r2SCAN run on scandium trialuminide (Al₃Sc) (Pm3̄m), substitutional Ru impurity at the Al site (RuAl) (remark: not checked against measurements) finished: defect formation energy relative to the lowest-energy Ru site at the Al-rich limit where a native defect becomes spontaneous = 0.50 eV, defect formation energy relative to the lowest-energy Ru site at the Sc-rich limit where a native defect becomes spontaneous = 0.00 eV, relative formation energy of Ru (most stable site = 0) at chemical potentials midway between the two limits = 0.00 eV
PBEsol run on intermetallic CuAl (C2/m), substitutional Ru impurity at the Cu site (RuCu), Cu site, Wyckoff position 4i, nearest neighbor Al at 2.38 Å, β = 125° (remark: not checked against measurements) finished: defect formation energy relative to the lowest-energy Ru site at the Cu-rich limit where a native defect becomes spontaneous = 0.07 eV, defect formation energy relative to the lowest-energy Ru site at the Al-rich limit where a native defect becomes spontaneous = 0.07 eV, relative formation energy of Ru (most stable site = 0) at chemical potentials midway between the two limits = 0.07 eV
RPBE run on niobium trialuminide (Al₃Nb) (I4/mmm), substitutional Ru impurity at the Nb site (RuNb), Al3Ti-type structure (remark: not checked against measurements) finished: defect formation energy relative to the lowest-energy Ru site at the Al-rich limit where a native defect becomes spontaneous = 0.00 eV, defect formation energy relative to the lowest-energy Ru site at the Nb-rich limit where a native defect becomes spontaneous = 0.77 eV, relative formation energy of Ru (most stable site = 0) at chemical potentials midway between the two limits = 0.00 eV